DFT results

| compound | space group | functional | remark | result |
|---|---|---|---|---|
| Hf7Ru(P2O7)8 | P1 | r2SCAN | the magnetic order is undecided | largest site-resolved magnetic moment 1.15 μB; μ_0M_s 0.02 T; ferromagnetic stabilization energy relative to the lowest competing magnetic order 0.0 meV per magnetic atom |
| BaTa4O6 | P4/mmm | r2SCAN | - | Wulff shape elongation 1; flatness of the minimum-surface-energy crystal shape 1.259; Wulff area ratio A_{hkl}/A_total for the dominant form 37 %; mean surface energy of the equilibrium morphology 1.50 J/m2; 5 nm particle formation energy -2.502 eV/atom |
| CuZn2InS4 | Pmn21 | r2SCAN | - | V/N 20 A^3/atom |
| hexagonal Hg(SH)Cl | P6₃mc | r2SCAN+rVV10 | - | theoretical density 5.50 g/cm^3; signed distance to the hull of all other phases (positive above) 95 meV atom⁻¹; cohesive energy 2.25 eV/atom |